With transition-state theory on rev-vdW-DF2//r²SCAN+rVV10, we obtain for methoxo(methyl)bis(methylcyclopentadienyl)hafnium adsorbed on a full inhibitor layer of butylphosphonic acid (bound by BuPO3H2 + OH* → PC4H10O3* + H2O; 3.4 per nm²), less one molecule per cell, on a-SiO₂ (4.1 OH/nm²) (1.45 nm² cell, gas at 10 Pa) (remark: not checked against measurements; a better pose may have been missed; one patch of a glass that a learned potential made; the slab has a lower form; with estimated vibrations) a lg θeq for molecular adsorption at 250 °C, with no reactions considered of -7.7.

Calculations on MoO2Cl2 adsorbed on hydroxylated wurtzite ZnO(0001), with 5.6 bridging OH per nm² (1.08 nm² cell, gas at 10 Pa) with transition-state theory on r²SCAN+rVV10 (remark: not checked against measurements; includes a rearrangement of the surface; the polar slab has an unscreened field) yield a lg θeq for molecular adsorption at 250 °C, with no reactions considered of 0.0.

Calculations on tetrakis(ethylmethylamido)hafnium adsorbed on a full inhibitor layer of butanal (bound by butanal → C4H8O*; 0.9 per nm²) on a-Si₃N₄ with 4.3 NH₂/nm² and 4.3 NH/nm² (1.16 nm² cell, gas at 10 Pa) with transition-state theory on HSE06-D3(BJ)//r²SCAN+rVV10 (remark: not checked against measurements; crowded by its periodic images; one patch of a glass that a learned potential made; the slab has a lower form; with estimated vibrations) yield a lg θeq for molecular adsorption at 250 °C, with no reactions considered of -3.8.

With transition-state theory on r²SCAN+rVV10, we obtain for RuO4 adsorbed on a full inhibitor layer of butylphosphonic acid (bound by BuPO3H2 → PC4H10O3* + ½ H2; 5.6 per nm²), less one molecule per cell, on clean (100)-oriented TiN surface (1.78 nm² cell, gas at 10 Pa) (remark: not checked against measurements; its electronic state is in doubt; the adsorbed precursor is ionized, so this holds only at about one per cell; with estimated vibrations) a lg θeq for molecular adsorption at 250 °C, with no reactions considered of 0.0.